[optB88-vdW//rev-vdW-DF2] HCOOH* dissociation into HCO* and OH* on Ru(0001) with 5.9 preadsorbed CH₃ per nm², cell cross-section 1.02 nm^2 (remark: the same calculation in rev-vdW-DF2 missed its lab check on clean surfaces' barriers): activation barrier relative to the adsorbed reactant = 0.23 eV, coverage-induced shift of the transition-state energy from its clean-surface value, both relative to the gas phase = -0.04 eV
[r2SCAN on r2SCAN+rVV10 geometries] free-standing (0001) film of 6 cation layers cut from hexagonal (P-3m1) La₂O₃, clean 2×2 slab cell, 1 Sc replacing La per 53 Å² cell, dopants one cation layer below the surface, indices w.r.t. the 3.9 × 3.9 × 6.1 Å cell (remark: not checked against measurements): solution energy (taking up bixbyite Sc2O3 and giving off hexagonal La2O3) = 0.882 eV per Sc, doping-induced change in the vacuum level difference (dopant-side surface minus opposite surface) = 0.14 eV
[r2SCAN] non-crystalline In–Ga–Zn oxide with [In]:[Ga]:[Zn] = 3:1:1, In atom (bonded to 5 O; 3.42 Å from the defect) at an O vacancy holding two H (charge +2; as one H on metal and a hydroxyl; the missing O was bonded to 1 In and 2 Ga; nearest metals Ga at 1.9 Å, Ga at 2.2 Å, In at 2.8 Å, In at 3.4 Å and In at 3.5 Å) (remark: not checked against measurements; a learned potential made the glass; without the cell's charged background, about 0.2 eV higher per unit of positive charge; with the core hole its sign may differ): initial-state In 1s core-level shift (CLS) from the mean In binding energy in the defect-free film = -0.20 eV, In 1s binding energy shift without final-state effects, relative to the same atom in the absence of the defect = 0.11 eV
[PBEsol] an SnS-type monolayer of Ge2STe (Ge and S above, Ge and Te below), in a form that is relaxed from a start with the two planes slid opposite ways, and the metals close together between the chalcogens, on the polar form's lattice (remark: not checked against measurements; the gap closes away from the polar form, so it's sensitive to the k-mesh): energy relative to the polar phase = -47.53 meV per 4-atom cell
[r2SCAN-D4 on a saddle from the learned potential OrbMol-v2] protolysis reaction NbI₅(g) + HN(CH₃)₂(g) → Nb(N(CH₃)₂)I4(g) + HI(g) (remark: not checked against measurements; DFT didn't confirm this saddle): relative electronic energy of the singlet TS for step 1 of 2 (separated reactants taken as zero) = -3.6 kJ mol⁻¹
[r2SCAN+rVV10] Ge(111), with one H on each top Ge atom, etch step (*Ge)2GeBr2 + HBr(g) → (*Ge)GeBr3 + *GeH (HBr breaking the Ge-Ge back bond; once the site has reacted with 1 HBr), 1.25 nm² cell: zero-point vibrational energy (ZPVE) correction to the barrier height from the adsorbed state = -0.08 eV, ZPE correction to ETS (referenced to the separated reactants) = -0.05 eV, ΔE_ZPE of adsorption into the pre-reaction state = 0.03 eV, ZPE correction to the reaction energy (separated reactants → product) = 0.05 eV
[r2SCAN+rVV10] a single Ir adatom on Au(111) under 3% of biaxial compression (remark: not checked against measurements; functionals disagree on its spin): surface migration energy by the hopping mechanism, easiest direction = 0.159 eV, Ea for exchange with a surface atom = 0.614 eV
[ωB97X-D3(BJ)] transition state for the insertion reaction SiCl(CH₃)₃ + GeH₂ → CH₃GeH₂SiCl(CH₃)CH₃ in the gas phase, on the singlet potential energy surface: imaginary frequency ν‡ (absolute value) = 276 cm⁻¹, sum of Hirshfeld atomic charges Σq over the fragment from reactant 1 = 0.00 e
[HSE06 ΔSCF on r2SCAN+rVV10 geometries] pristine (001) facet of m-HfO₂, surface Hf atom (bonded to 5 O and H; 0.9 Å below the adsorbate-free surface's top heavy atom; one of 2 alike) beside reacted GeH4 (split into GeH3 (on O) and H (on Hf)), adsorption density 0.95 nm⁻² (remark: its lab check passed, but had no case like this; the surface is metastable, as it has a lower form; its calibration, in a metal, may not carry over; other products may be lower; less sure for a transition metal in a compound): EB(Hf 4f7/2) (adsorbate-free surface E_vac = 0, calibrated to one experimental line) = 22.10 eV
[PBE0-D3(BJ)//ωB97X-D3(BJ)] gas-phase conversion of BCl(NH₂)₂ to B(NH₂)₃ via protonolysis by NH₃ with release of HCl: enthalpy of reaction at 298 K = 17.7 kJ mol⁻¹
[HSE06] cubic In₂O₃, nitrogen substitutional on oxygen adjacent to a gallium substitutional on indium, charge 0, spin 1/2, on the In site with 6 O at a mean 2.19 Å, about C1 symmetry, nucleus: In with 5 O at 2.15 to 2.23 Å and 1 N at 2.18 Å, 2.18 Å from the atom with the most spin (remark: the isotropic part lacks core polarization): isotropic part of the ¹¹⁵In hyperfine interaction = -186 MHz, ¹¹⁵In anisotropic HF coupling A_aniso (A∥ = A_iso + 2A_aniso) = -2.22 MHz
[r2SCAN] Os₂Al₃ in No. 139, isolated [100] nanowire with a diameter of 0.75 nm, made, wire stoichiometry Al₆Os₄, 10 atoms in the 1D unit cell (remark: magnetic here, unlike the bulk, perhaps spuriously; functionals differ widely on its moments; another spin state competes; another spin state is nearly tied, and may conduct very differently): density of states at the Fermi level = 0.637 states/(eV atom)